First-principles data

With r²SCAN+rVV10, we obtain for a shorted capacitor of polar (Pca21) Hf0.5Zr0.5O2 (001) between Mo(110) electrodes (8 cation planes thick, ordered alloy, bcc Mo strained to fit the film, abrupt single-domain model, polarization counted from cubic fluorite, with Pt in place of the metal of the electrode's first plane at its top interface, polarized away from the top interface, planes counted from the interface that the polarization points away from) (remark: not checked against measurements; an electrode reconstructed) a plane-resolved DOS at E = E_F in cation plane no. 1 of 0.040 per eV per cation, a plane-resolved DOS at E = E_F in cation plane no. 2 of 0.0027 per eV per cation, a plane-resolved DOS at E = E_F in cation plane no. 3 of 0.00020 per eV per cation, a plane-resolved DOS at E = E_F in cation plane no. 4 of 2.1e-05 per eV per cation, a plane-resolved DOS at E = E_F in cation plane no. 5 of 4.2e-05 per eV per cation and a plane-resolved DOS at E = E_F in cation plane no. 6 of 0.00055 per eV per cation.
With DFT-r2SCAN, we obtain for a Hf atom (bonded to 6 O at 2.04 to 2.23 Å; 2.1 Å from the defect's centre; 3.2 Å into the monoclinic HfO2(010) from the electrode's outer plane) at an O vacancy (4.4 Å into the monoclinic HfO2(010) from the electrode's outer plane) in a stack of monoclinic HfO2(010) sandwiched between Mo(110) electrodes with 5.6 additional O atoms/nm² (remark: one small model of the interface) a ground-state atoms-in-molecules (AIM) charge on Hf of 2.10 e and an electron gain Δn at the core-hole site (bands within ~1 eV of E_F) of 0.15.
Calculations on the reaction Al* + 3 F* + PEt3(g) → Al vacancy + AlF3(PEt3)(g) at a top Al atom (originally bonded to 3 F and 3 O) on fluorinated α-Al2O3(0001) with 10.2 F/nm² (reconstructed surface, 1.37 nm² cell) with rev-vdW-DF2//r²SCAN+rVV10 (remark: not checked against measurements; the surface has many rebuilt forms, and lower ones may exist) yield a ΔE_rxn per atom removed (overall reaction) of 2.47 eV.
With optB88-vdW on rev-vdW-DF2 geometries, we obtain for an ordered monolayer of the carboxylic acid C9H18O2 (R-COOH → RCOO* + ½ H2, R = octyl) on bare RuAl(110) (3.99 molecules per nm², 1 per cell) (remark: not checked against measurements; r2SCAN+rVV10's magnetism here may be an artefact; noisy by about 0.05 eV) a substrate work function before coating of 4.91 eV.
With rev-vdW-DF2, we obtain for N2H4* dissociation to 2 NH2* on Mo(321) pre-covered with 10.8 F atoms/nm² (surface cell area 1.11 nm²) (remark: this method missed its lab check on clean surfaces' barriers) a reverse barrier referenced to the products adsorbed separately of 2.72 eV and a change in transition-state energy from the clean surface, with both energies relative to the gas of 1.10 eV.
Calculations on the reaction HfH(cyclo[CCHCHCHCH])CpCl* → Hf(cyclo[CCHCHCHCH])CpCl* + H* on Hf/N-terminated HfN(100) with RPBE//rev-vdW-DF2 (remark: this method puts whole depositions too far uphill) yield a ΔE of reaction with adsorbates at infinite separation of 0.40 eV.
Calculations on Ta(NH)I3* → TaNI3* + H* on the N-terminated ε-TaN(10-11) surface with r²SCAN+rVV10//rev-vdW-DF2 (remark: this method puts whole depositions too far uphill; a pose with a barely broken bond is lower) yield a ΔE of reaction with adsorbates at infinite separation of -2.12 eV.
Calculations on the reaction Rh(EtCp)(chd)* → Rh(cyclo[CH2CHCHCHCHCH])(EtCp)* + H* on Rh(211) precovered with 1.1 (EtCp) per nm² (1.78 nm² cell, chd: 1,3-cyclohexadiene) with RPBE//rev-vdW-DF2 (remark: an adsorbate's ring lies on the surface, and has nearly left its metal; the reactant is unbound in this method, so this means little) yield an intrinsic activation energy of the surface step, from the adsorbed reactant of 0.53 eV.
Calculations on an In atom (bonded to 5 O; to 6 O without the defect; 2.66 Å from the defect) at interstitial H (charge +1; as a hydroxyl; nearest metals In at 2.7 Å, In at 2.7 Å, In at 2.9 Å, Zn at 3.1 Å and In at 3.1 Å) in a-In–Ga–Zn–O with cation ratio In:Ga:Zn = 10:1:1 with HSE06 on r²SCAN geometries (remark: such values missed their lab check, which had only other elements; a learned potential made the glass) yield a ¹¹⁵In quadrupolar coupling constant C_Q of 249 MHz.
With DFT-PBEsol, we obtain for polar orthorhombic (Pca21) HfO2 with La on 3.12% of the cation sites and V on 3.12% of the cation sites (stress-free, Hf30LaVO64 SQS supercell, one configuration) (remark: not checked against measurements) a one third of the trace of the optical dielectric tensor of 5.28.
Calculations on HCOOH* → COOH* + H* on Ru(0001) with 1.3 nm⁻² of preadsorbed 1,3-cyclohexadiene (1.59 nm² cell, chd: 1,3-cyclohexadiene) with optB88-vdW//rev-vdW-DF2 (remark: the same calculation in rev-vdW-DF2 missed its lab check on clean surfaces' barriers; the search may have missed a lower arrangement of the layer; any barrier to entering the layer is left out) yield an E_TS − E(gas-phase reactant) of -0.55 eV.
Calculations on an N atom (bonded to 2 C, and to Ti of the surface) of intact adsorbed pyridine on bare, unpassivated (101) surface of the anatase polymorph of TiO2 (θ = 0.86 nm⁻²) with HSE06 ΔSCF on r²SCAN+rVV10 geometries yield a N 1s core-level binding energy (CLBE, from the surface's pre-adsorption vacuum level, aligned to one measured peak) of 405.25 eV.
With DD-PBE0, we obtain for N_O in amorphous Ga-Zn oxide (Ga:Zn = 2:1) (O site, originally CN = 3 with r(O–Ga) = 1.83, 1.84 Å and r(O–Zn) = 2.02 Å, E_C − E_F = 0, w.r.t. ½N2 and ½O2) (remark: a learned potential made the glass; not checked against measurements, and a related check on crystals missed; one site in one model) a defect formation energy E^f[X^q] for q = +1 of 7.14 eV and a defect formation energy E^f[X^q] for q = -1 of 3.35 eV.
With r²SCAN+rVV10//rev-vdW-DF2, we obtain for the reaction Ni(Me-amd)2* → Ni(CH3NC(CH3)NCH2)(Me-amd)* + H* on Ni/Si-terminated NiSi(111) precovered with 2.6 N(CH3)2 per nm² (1.54 nm² cell, Me-amd: N,N'-dimethylacetamidinate) (remark: the same calculation in rev-vdW-DF2 missed its lab check on clean surfaces' barriers; the surface itself rearranges; a bond is so stretched that an adsorbate may be little more than its pieces; the layer rearranges into a higher form than its reference, and a lower one may exist; only an estimate, as no saddle converged) an intrinsic activation energy of the surface step, from the adsorbed reactant of 1.37 eV.
With r²SCAN-D4//ωB97X-D3(BJ), we obtain for the gas-phase reaction Mo(cyclo[CH2CHCHCHCHCHCH])(CO)2 + Si(OH)(OSiH3)3 → MoH(OSi(OSiH3)3)(cyclo[CH2CHCHCHCHCHCH])(CO)2 (second reactant: a molecular model of a lone silanol; surface modeled: silica) (remark: not checked against measurements; the path may end in a higher isomer of the product) a ΔH_r(T = 298 K) of -84.5 kJ mol⁻¹.
Calculations on the reaction AsH2* + H* → AsH* + H2(g) (elimination from an adsorbed fragment; the group's H leaves with the other site's H, and its As atom bonds to that site) at two bonded surface atoms (Al-AsH2 and As-H) on otherwise clean AlAs(110) (1.36 nm² cell) with rev-vdW-DF2//r²SCAN+rVV10 (remark: not checked against measurements) yield a reaction energy ΔE_r to the isolated products of 0.33 eV.